{"compound": "TiSOCl₆", "space_group": "No. 2", "system": "at p = 1 GPa", "method": "rev-vdW-DF2", "remark": "doubtful", "m_h* (harmonic average over directions) [m_e]": 2.329}
{"compound": "Cs₃Rb₂CuBiSb", "space_group": "No. 160", "system": "at p = 6 GPa", "method": "r2SCAN meta-GGA", "m_h* (harmonic average over directions) [m_e]": 0.926}
{"compound": "SnGe5SeTe5", "space_group": "Cm", "method": "DFT-LDA", "m_h* (harmonic average over directions) [m_e]": 0.302}
{"compound": "Zr₂N₂BrI", "space_group": "No. 25", "method": "DFT-LDA", "remark": "doubtful", "m_h* (harmonic average over directions) [m_e]": 0.424}
{"compound": "PdPbS₂Te", "space_group": "No. 12", "method": "OFR2", "m_h* (harmonic average over directions) [m_e]": 0.987}
{"compound": "CsBiSSe", "space_group": "No. 160", "method": "DFT-LDA", "remark": "doubtful", "m_h* (harmonic average over directions) [m_e]": 0.597}
{"compound": "silicon tetrahydride (SiH₄)", "space_group": "No. 217", "system": "at p = 1 GPa", "method": "rVV10", "m_h* (harmonic average over directions) [m_e]": 1.020}
{"compound": "chalcopyrite silver thioaluminate", "method": "r2SCAN meta-GGA", "remark": "doubtful", "m_h* (harmonic average over directions) [m_e]": 1.271}